First-principles data

pristine TiN (100) facet, surface Ti atom (bonded to 5 N, and to O of the adsorbate; 0.2 Å above the adsorbate-free surface's top heavy atom; one of 2 alike) beside reacted H2O2 (split into 2 × OH (on Ti)), 0.86 nm⁻² coverage
functional: r2SCAN+rVV10
remark: other products may be lower
shortest bond length Ti-N: 2.13 Å
longest bond length Ti-N: 2.34 Å
bond length Ti-O (to the adsorbate): 1.82 Å

bare Mo(110), Ti atom (bonded to 4 N, and to Mo of the surface) of intact adsorbed Ti(NMe2)4, coverage 0.89 per nm²
functional: r2SCAN+rVV10
shortest bond length Ti-N: 1.96 Å
longest bond length Ti-N: 2.12 Å
bond length Ti-Mo (to the surface): 2.85 Å
height above the adsorbate-free surface's top heavy atom: 2.6 Å